Computed values

Nb₅Se₄ (I4/m) by DFT (LDA) => density of states within about 0.4 eV of the Fermi level 0.566 states/eV per atom
Pt₅Sn (Cmmm), neutral Sn vacancy (VSn), 36-atom supercell by r²SCAN+SOC => density of states within about 0.4 eV of the Fermi level 0.789 states/eV per atom
zircon-type YbVO₄ by DFT-r2SCAN => density of states within about 0.4 eV of the Fermi level 0.185 states/eV per atom, spin polarisation near the Fermi level -81.66 %, largest spin moment on one atom 0.984 μB
FePt₂Ni (P4/mmm), Ag on the Ni site (AgNi), 1 in every 8 substituted by DFT-HSE06 (remark: doubtful: the run may have ended in a false, metastable or unconverged electronic or spin state) => density of states within about 0.4 eV of the Fermi level 0.279 states/eV per atom, spin polarisation near the Fermi level -33.98 %, net spin moment of the cell 42.61 μB, largest spin moment on one atom 3.726 μB
Ti3Ge (Pm-3n), neutral Ti-on-Ge antisite, 32-atom cell by OFR2 => density of states within about 0.4 eV of the Fermi level 1.325 states/eV per atom
ScGeNbO6 (P42nm) by r²SCAN+rVV10 => formation energy -2.8 eV per atom
HfSeTe (C2/m), 2D sheet, 1 monolayer by r²SCAN+D3(BJ) => ionization potential 5.1 eV
Sr₄PbS₅ (I4/mmm), (100) facet, slab thickness = 4.2 Å by DFT-r2SCAN => calculated band gap 2.6 eV
TiSiO4 (P-421m), (100) surface, 8.7 Å film by DFT-PBEsol => surface energy 0.8 J/m²
Cs₂RbNbOF₅ (I4mm) by SevenNet-0 (machine-learned potential) => formation energy -2.8 eV per atom
In₃GaTe₃Se, 2D sheet by DFT-HSE06 => calculated band gap 1.7 eV
ZrFeNi₂Pd₂ (Imm2) by DFT (LDA) (remark: doubtful: it includes the strain energy of another functional's geometry) => energy of mixing from ZrFeNi4 and ZrFePd4 in the F-43m structure 16.95 meV/atom
ScZr₃Zn₈ (P3m1), neutral Zr vacancy (VZr) (next to 1 Sc, 12 Zn and 3 Zr), pure-element reservoirs, 36-atom supercell by r²SCAN+D3(BJ) => formation energy 1.9 eV
SrMg₂CrN₄ (Pmn2₁), (110) facet, slab thickness = 8.8 Å by LDA+U (remark: doubtful: it includes the strain energy of another functional's geometry) => surface energy 1.2 J/m²
LaYP₂ (R3̄m) by r²SCAN-L => density of states within about 0.4 eV of the Fermi level 0.101 states/eV per atom
Ti₂Sn₃S₄Se₆ (Cm) by r²SCAN-L (remark: doubtful: it includes the strain energy of another functional's geometry) => formation energy -0.8 eV per atom
Nb₃Rh (P4/mmm), neutral Nb-on-Rh antisite (NbRh), 32-atom supercell by DFT-HSE06 => density of states within about 0.4 eV of the Fermi level 0.630 states/eV per atom
CaCu₂GeSe₄ (I4̄2m), (100) facet, slab thickness = 9.1 Å by DFT-HSE06 => calculated band gap 1.8 eV
pyrochlore-type In₂Si₂O₇, Co on the In site (CoIn), 1 in every 8 substituted by r²SCAN+rVV10 => net spin moment of the cell 4 μB, largest spin moment on one atom 2.937 μB
purple plague (AuAl₂), Si on the Al site (SiAl), 1 in every 16 substituted by rSCAN => density of states within about 0.4 eV of the Fermi level 0.266 states/eV per atom
TiTaGe (I4/mmm), neutral Ti vacancy (VTi), pure-element reservoirs, 30-atom supercell by DFT-HSE06 (remark: doubtful: it includes the strain energy of another functional's geometry) => formation energy 3.8 eV
In₆GaBi (P4/mmm) by r²SCAN+SOC => density of states within about 0.4 eV of the Fermi level 0.436 states/eV per atom
413 MAX phase Ti₄AlN₃, Ca on the Ti site (CaTi) (3-fold site), 3.12% Ca-doped by DFT-PBEsol (remark: doubtful: the moment doesn't fit the electron count, so bands are partly filled on this k-mesh) => net spin moment of the cell 0.561 μB, largest spin moment on one atom 0.031 μB
Sr₂OTe (Cmcm) by DFT (LDA) (remark: doubtful: it includes the strain energy of another functional's geometry) => formation energy -2.3 eV per atom
Sr₂GeO₄ (P2₁/m) by DFT-r2SCAN => formation energy -2.7 eV per atom
Pd₃Se (Cmcm), (110) facet, slab thickness = 4.5 Å by DFT-r2SCAN => surface energy 1.1 J/m²
HfTaS2Se2, sheet by DFT-r2SCAN => calculated band gap 0.0 eV
Ta₃Ru₄Al (R3̄m) by DFT-r2SCAN => density of states within about 0.2 eV of the Fermi level 0.755 states/eV per atom
SrAu₁₀Al₂ (P1̄) by DFT-r2SCAN => density of states within about 0.4 eV of the Fermi level 0.264 states/eV per atom
ordered InSe₀.₅S₀.₅ (Pmn2₁), 2D sheet, 3L by rVV10 => calculated smallest direct gap 0.697 eV
MgCd₂Te₃ (Cmc2₁), (110) facet, slab thickness = 4.5 Å by sX-LDA => calculated smallest direct gap 2.897 eV
Co₂Pd₂Ni (R3m), (112̄0) facet, slab thickness = 6.5 Å by DFT-HSE06 (remark: doubtful: the run may have ended in a false, metastable or unconverged electronic or spin state) => net magnetic moment 1.1 μB per atom